Relaxed structures from a DFT study of CHCCCH adsorbed on Rh(100)

They can include metastable forms and reference structures, such as a clean host or a free molecule. Learned potentials proposed many of the starting structures, and made any amorphous part.

A slab (C4H2Rh80), relaxed in rev-vdW-DF2 with the first 48 atoms held:
86
Lattice="10.7803 0 0 0 10.7803 0 0 0 22.5" pbc="T T F"
Rh 0 0 6
Rh 2.695 0 6
Rh 5.39 0 6
Rh 8.085 0 6
Rh 0 2.695 6
Rh 2.695 2.695 6
Rh 5.39 2.695 6
Rh 8.085 2.695 6
Rh 0 5.39 6
Rh 2.695 5.39 6
Rh 5.39 5.39 6
Rh 8.085 5.39 6
Rh 0 8.085 6
Rh 2.695 8.085 6
Rh 5.39 8.085 6
Rh 8.085 8.085 6
Rh 1.347 1.347 7.906
Rh 4.043 1.347 7.906
Rh 6.738 1.347 7.906
Rh 9.433 1.347 7.906
Rh 1.347 4.043 7.906
Rh 4.043 4.043 7.906
Rh 6.738 4.043 7.906
Rh 9.433 4.043 7.906
Rh 1.347 6.738 7.906
Rh 4.043 6.738 7.906
Rh 6.738 6.738 7.906
Rh 9.433 6.738 7.906
Rh 1.347 9.433 7.906
Rh 4.043 9.433 7.906
Rh 6.738 9.433 7.906
Rh 9.433 9.433 7.906
Rh 0 0 9.811
Rh 2.695 0 9.811
Rh 5.39 0 9.811
Rh 8.085 0 9.811
Rh 0 2.695 9.811
Rh 2.695 2.695 9.811
Rh 5.39 2.695 9.811
Rh 8.085 2.695 9.811
Rh 0 5.39 9.811
Rh 2.695 5.39 9.811
Rh 5.39 5.39 9.811
Rh 8.085 5.39 9.811
Rh 0 8.085 9.811
Rh 2.695 8.085 9.811
Rh 5.39 8.085 9.811
Rh 8.085 8.085 9.811
Rh 1.35 1.354 11.723
Rh 4.043 1.351 11.739
Rh 6.735 1.354 11.723
Rh 9.433 1.357 11.723
Rh 1.348 4.044 11.73
Rh 4.043 4.037 11.735
Rh 6.737 4.044 11.73
Rh 9.433 4.045 11.742
Rh 1.348 6.736 11.73
Rh 4.043 6.743 11.735
Rh 6.737 6.736 11.73
Rh 9.433 6.735 11.742
Rh 1.35 9.426 11.723
Rh 4.043 9.43 11.739
Rh 6.735 9.426 11.723
Rh 9.433 9.424 11.723
Rh 2.701 0 13.543
Rh 5.385 0 13.543
Rh 0.061 0 13.621
Rh 8.024 0 13.621
Rh 2.682 2.701 13.555
Rh 5.404 2.701 13.555
Rh 8.1 2.704 13.647
Rh 10.766 2.704 13.647
Rh 0.011 5.39 13.556
Rh 2.69 5.39 13.552
Rh 5.395 5.39 13.552
Rh 8.075 5.39 13.556
Rh 2.682 8.08 13.555
Rh 5.404 8.08 13.555
Rh 8.1 8.076 13.647
Rh 10.766 8.076 13.647
C 9.433 0.672 15.066
C 9.433 2.074 15.122
C 9.433 8.706 15.122
C 9.432 10.108 15.066
H 9.433 2.61 16.081
H 9.433 8.169 16.081

A slab (C4H2Rh80), relaxed in rev-vdW-DF2 with the first 48 atoms held:
86
Lattice="10.7803 0 0 0 10.7803 0 0 0 22.5" pbc="T T F"
Rh 0 0 6
Rh 2.695 0 6
Rh 5.39 0 6
Rh 8.085 0 6
Rh 0 2.695 6
Rh 2.695 2.695 6
Rh 5.39 2.695 6
Rh 8.085 2.695 6
Rh 0 5.39 6
Rh 2.695 5.39 6
Rh 5.39 5.39 6
Rh 8.085 5.39 6
Rh 0 8.085 6
Rh 2.695 8.085 6
Rh 5.39 8.085 6
Rh 8.085 8.085 6
Rh 1.347 1.347 7.906
Rh 4.043 1.347 7.906
Rh 6.738 1.347 7.906
Rh 9.433 1.347 7.906
Rh 1.347 4.043 7.906
Rh 4.043 4.043 7.906
Rh 6.738 4.043 7.906
Rh 9.433 4.043 7.906
Rh 1.347 6.738 7.906
Rh 4.043 6.738 7.906
Rh 6.738 6.738 7.906
Rh 9.433 6.738 7.906
Rh 1.347 9.433 7.906
Rh 4.043 9.433 7.906
Rh 6.738 9.433 7.906
Rh 9.433 9.433 7.906
Rh 0 0 9.811
Rh 2.695 0 9.811
Rh 5.39 0 9.811
Rh 8.085 0 9.811
Rh 0 2.695 9.811
Rh 2.695 2.695 9.811
Rh 5.39 2.695 9.811
Rh 8.085 2.695 9.811
Rh 0 5.39 9.811
Rh 2.695 5.39 9.811
Rh 5.39 5.39 9.811
Rh 8.085 5.39 9.811
Rh 0 8.085 9.811
Rh 2.695 8.085 9.811
Rh 5.39 8.085 9.811
Rh 8.085 8.085 9.811
Rh 1.345 1.342 11.731
Rh 4.038 1.349 11.723
Rh 6.741 1.342 11.725
Rh 9.432 1.352 11.725
Rh 1.344 4.042 11.732
Rh 4.039 4.048 11.732
Rh 6.733 4.043 11.722
Rh 9.433 4.042 11.735
Rh 1.34 6.741 11.745
Rh 4.042 6.734 11.736
Rh 6.738 6.734 11.728
Rh 9.43 6.742 11.731
Rh 1.35 9.432 11.726
Rh 4.049 9.432 11.729
Rh 6.742 9.427 11.723
Rh 9.431 9.446 11.742
Rh 2.703 0.008 13.55
Rh 5.385 0.004 13.548
Rh 5.389 2.692 13.549
Rh 8.072 2.694 13.543
Rh 2.734 8.088 13.545
Rh 5.401 8.086 13.547
Rh 8.05 0.041 13.558
Rh 10.759 0.038 13.649
Rh 0.004 2.674 13.552
Rh 2.691 2.693 13.552
Rh 2.689 5.38 13.556
Rh 5.394 5.382 13.552
Rh 8.073 5.365 13.63
Rh 10.768 5.359 13.637
Rh 0.12 8.073 13.702
Rh 8.046 8.12 13.675
C 9.404 5.842 15.135
C 9.387 7.228 15.063
C 9.419 8.587 15.132
C 10.358 9.631 15.197
H 9.404 5.288 16.082
H 0.143 9.813 16.123
